Simulation summary

PbCdLi₂O₄ (#65) by r2SCAN -> energy relative to the P2/m ordering 8.237 meV atom⁻¹
ZrSnPt2Se8 (P1) by OFR2 (remark: doubtful: it includes the strain energy of another functional's geometry) -> energy relative to the P2/m ordering -18.83 meV atom⁻¹
Sr4PSbICl (P-1), P-1 order by SG4 (remark: doubtful: it includes the strain energy of another functional's geometry) -> energy relative to the P2/m ordering -4.173 meV atom⁻¹
La₄GeP₂Se (#65) by PBEsol -> energy relative to the P2/m ordering 24.88 meV atom⁻¹